DFT results

PET-MAD-S 1.6 (machine-learned potential) predicts that Pb8Se3STe4 [I4/mmm] (remark: doubtful: the cell and its end members may not have kept one structure) has an enthalpy of mixing ΔH_mix from the P4/mmm end members Pb2SeTe and Pb2STe of -0.353 meV atom⁻¹.